Computed values

Within DFT (LDA), Cd2SeTe (P-4m2, #115) (under uniaxial strain of +3% in the [100] direction, other dimensions fixed) (remark: doubtful: the gap is so narrow that the bands may be inverted) is found to have a hole eff. mass (directional harmonic avg.) of 0.079 m_e.
Within DFT-PBEsol, AgMn2SbTe4 (I-42m) (remark: not the ground state) is found to have a lowest zone-center optical phonon frequency (negative if imaginary) of 32.59 cm-1.
Within DFT-PBEsol, TaMn2Ga (P4/mmm, #123) is found to have a lattice parameter a of 4.070 Å, a lattice parameter c of 3.151 Å, a theoretical density of 11.47 g/cm^3, a mean nearest-neighbour distance of 2.574 Å, a shortest Ta–neighbor distance in the first coordination shell of 2.574 Å and a maximum first-shell bond length around tantalum of 3.151 Å.
Within LC-ωPBE, LiOsF6 (R-3, #148) is found to have a magnetization M of 0.4 μB per atom.
Within TPSS, Hf2Ni3Cu3 (R32) (on the lattice of Ti2Ni3Cu3) is found to have a calculated energy gap of 0.0 eV.
Within LDA (VWN), SrCaRu2O6 (P4/mmm, #123) is found to have a density of states within about 0.2 eV of the Fermi energy of 0.700 states/eV per atom, a near-E_F spin polarization of 12.82 % and a max. atomic spin moment m_s of 0.806 Bohr magnetons.
Within PBEsol+DMFT, ZrNi2Si2 (I4/mmm) is found to have a largest long-lived d-shell local moment in the paramagnetic state of 0.057 Bohr magnetons, a maximum instantaneous local moment of a d shell of 0.966 Bohr magnetons and a quasiparticle mass renormalization of 1.141.
Within N12, BaSrTl4Te4 (P2/m, #10) is found to have a hole eff. mass (directional harmonic avg.) of 0.332 m_e.
Sr2IrPt (R3m, #160) was studied in PET-OMat-S (machine-learned potential), where its formation energy equals -0.5 eV/atom.
Within BEEF-vdW, Cr2Ru3Al (P4/mmm) is found to have a density of states within about 0.2 eV of the Fermi energy of 0.882 states/eV per atom, a near-E_F spin polarization of 70.95 %, a max. atomic spin moment m_s of 1.570 Bohr magnetons, a magnetocrystalline anisotropy energy (MAE, easy axis positive) of 0.018 meV/atom, a K_u of 0.229 MJ/m³ and an orbital magnetic moment of the most magnetic element of 0.020 Bohr magnetons.
MoWS2Te2 (P-6m2, #187) was studied in rev-vdW-DF2, where its V/N equals 21 Å³/atom.
Within DFT-r2SCAN, Co7AgCuSn3 (Imm2, #44) is found to have a V/N of 14 Å³/atom.